At the GGA-PBE level, In7AlP2As6 (space group Pm) (at 4 GPa) shows a V/N of 26 Å3/atom.